Computed values

At the r²SCAN level, a Zn atom (bonded to 5 O; 3.74 Å from the defect) at an O vacancy (charge 0; the missing O was bonded to 1 In, 2 Ga and 1 Zn; nearest metals Ga at 1.5 Å, Zn at 1.7 Å, Ga at 2.4 Å, In at 2.5 Å and In at 3.5 Å) in amorphous phase of InGaZnO4 (270 K/ps quench) (remark: such values missed their lab check; a learned potential made the glass) shows a quadrupole coupling C_Q of ⁶⁷Zn of 23.4 MHz and a field-gradient asymmetry η of 0.88.